DFT results

ferroelectric potassium dihydrogen phosphate, gap: G0W0 / the Bethe-Salpeter equation (on r2SCAN's bands, from G0W0's gap) / calculated excitation energy of the lowest bright exciton (using the G0W0 quasiparticle gap): 8.24 eV
orthorhombic palladium tetrafluoride (PdF4) [Fdd2], gap: G0W0 / the Bethe-Salpeter equation (on r2SCAN's bands, from G0W0's gap) / calculated excitation energy of the lowest bright exciton (using the G0W0 quasiparticle gap): 1.76 eV
orthorhombic sodium trisilicate (Na2Si3O7) [Cmc21], gap: G0W0 / the Bethe-Salpeter equation (on r2SCAN's bands, from G0W0's gap) / calculated excitation energy of the lowest bright exciton (using the G0W0 quasiparticle gap): 7.36 eV
monoclinic B2H2O7P2 [C2/c], gap: G0W0 / the Bethe-Salpeter equation (on r2SCAN's bands, from G0W0's gap) / calculated excitation energy of the lowest bright exciton (using the G0W0 quasiparticle gap): 8.95 eV
Ba3SrTa2O9 [P63/m], gap: G0W0 / the Bethe-Salpeter equation (on r2SCAN's bands, from G0W0's gap) / calculated excitation energy of the lowest bright exciton (using the G0W0 quasiparticle gap): 5.32 eV
calcite-type gallium borate [R-3c], gap: G0W0 / the Bethe-Salpeter equation (on r2SCAN's bands, from G0W0's gap) / calculated excitation energy of the lowest bright exciton (using the G0W0 quasiparticle gap): 6.75 eV
cubic sodium tetrathiovanadate (Na3VS4) [I-43m], gap: G0W0 / the Bethe-Salpeter equation (on r2SCAN's bands, from G0W0's gap) / calculated excitation energy of the lowest bright exciton (using the G0W0 quasiparticle gap): 1.99 eV
matlockite-type yttrium oxychloride, gap: G0W0 / the Bethe-Salpeter equation (on r2SCAN's bands, from G0W0's gap) / calculated excitation energy of the lowest bright exciton (using the G0W0 quasiparticle gap): 6.81 eV
triclinic O7P2Te [P-1], gap: G0W0 / the Bethe-Salpeter equation (on r2SCAN's bands, from G0W0's gap) / calculated excitation energy of the lowest bright exciton (using the G0W0 quasiparticle gap): 5.81 eV
orthorhombic platinum tetrafluoride (PtF4) [Fdd2] / the Bethe-Salpeter equation (on r2SCAN's bands, from G0W0's gap) / calculated excitation energy of the lowest bright exciton (using the G0W0 quasiparticle gap): 2.33 eV
monoclinic magnesium tungstate (MgWO4) [P2/c], gap: G0W0 / the Bethe-Salpeter equation (on r2SCAN's bands, from G0W0's gap) / calculated excitation energy of the lowest bright exciton (using the G0W0 quasiparticle gap): 3.93 eV
trigonal HfK2Se3 [P-31m], gap: G0W0 / the Bethe-Salpeter equation (on r2SCAN's bands, from G0W0's gap) / calculated excitation energy of the lowest bright exciton (using the G0W0 quasiparticle gap): 2.96 eV
monoclinic B4Cs2O9Si [C2], gap: G0W0 / the Bethe-Salpeter equation (on r2SCAN's bands, from G0W0's gap) / calculated excitation energy of the lowest bright exciton (using the G0W0 quasiparticle gap): 7.78 eV
monoclinic B2Ga2GeO8Sn [P21/m], gap: G0W0 / the Bethe-Salpeter equation (on r2SCAN's bands, from G0W0's gap) / calculated excitation energy of the lowest bright exciton (using the G0W0 quasiparticle gap): 4.34 eV
BPO3F2 [Cc], gap: G0W0 / the Bethe-Salpeter equation (on r2SCAN's bands, from G0W0's gap) / calculated excitation energy of the lowest bright exciton (using the G0W0 quasiparticle gap): 10.25 eV
orthorhombic strontium hydroxyfluoride (Sr(OH)F) [Pmn21] / the Bethe-Salpeter equation (on r2SCAN's bands, from G0W0's gap) / calculated excitation energy of the lowest bright exciton (using the G0W0 quasiparticle gap): 6.80 eV
rhombohedral B2O6ZnZr [R-3], gap: G0W0 / the Bethe-Salpeter equation (on r2SCAN's bands, from G0W0's gap) / calculated excitation energy of the lowest bright exciton (using the G0W0 quasiparticle gap): 5.81 eV
hexagonal Cs2Ge3O9Ti [P63/m], gap: G0W0 / the Bethe-Salpeter equation (on r2SCAN's bands, from G0W0's gap) / calculated excitation energy of the lowest bright exciton (using the G0W0 quasiparticle gap): 4.63 eV
rhombohedral silver titanium phosphate (AgTi2(PO4)3) [R-3c], gap: G0W0 / the Bethe-Salpeter equation (on r2SCAN's bands, from G0W0's gap) / calculated excitation energy of the lowest bright exciton (using the G0W0 quasiparticle gap): 3.77 eV
Hf(SO4)2·4H2O [Fddd] / the Bethe-Salpeter equation (on r2SCAN's bands, from G0W0's gap) / calculated excitation energy of the lowest bright exciton (using the G0W0 quasiparticle gap): 6.97 eV